First-principles data

wurtzite aluminium nitride in P63mc, vacancy on the Al sublattice complexed with H in an interstitial position (V_Al–H_i), charge -1, spin 1/2, about Cs symmetry, nucleus: Al with 4 N at 1.87 to 1.90 Å, 1.87 Å from the atom with the most spin
functional: PBEsol on HSE06 geometries
remark: the isotropic part lacks core polarization
²⁷Al isotropic hyperfine coupling constant: -19.6 MHz
axial hyperfine coupling constant b of ²⁷Al with A∥ = a + 2b: 0.97 MHz

alpha-aluminum(III) oxide, Al-site C complexed with O-site N (C_Al–N_O), charge -1, spin 1/2, about C1 symmetry, nucleus: Al with 6 O at 1.75 to 2.13 Å, 3.12 Å from the atom with the most spin
functional: DD-PBE0 on HSE06 geometries
remark: this charge is never the stable one; the isotropic part lacks core polarization
²⁷Al isotropic hyperfine coupling constant: 17.1 MHz
axial hyperfine coupling constant b of ²⁷Al with A∥ = a + 2b: 1.39 MHz